DFT results

## BaB<sub>2</sub>PbO<sub>6</sub> [No. 148], +2% biaxial strain in the (10-10) plane
DFT (r2SCAN) results
min. optical phonon freq. at Γ (imag. as negative): 73.74 cm⁻¹
mean electronic dielectric constant ε<sub>∞</sub>: 3.572
directionally averaged long-wavelength refractive index: 1.890